DFT results

EAM (force field) gives tetrataenite (FeNi) (+1% (001) biaxial strain) a lowest ω_opt(Γ) (< 0 if imaginary) of 387.5 cm^-1.
SevenNet-0 (machine-learned potential) predicts that tetragonal NbRuCoAl [P4mm, No. 99] (-1% uniaxial strain parallel to [001]) (remark: doubtful: it relaxed to a cell whose proportions differ from the given one's by over 8%) has a lowest ω_opt(Γ) (< 0 if imaginary) of 90.23 cm^-1.
GGA-PBEsol gives rhombohedral Sb a lowest ω_opt(Γ) (< 0 if imaginary) of 92.73 cm^-1.
MACE-MPA-0 (machine-learned potential) gives monoclinic Zr3Ti2O10 [C2/m, No. 12] a lowest ω_opt(Γ) (< 0 if imaginary) of -87.36 cm^-1.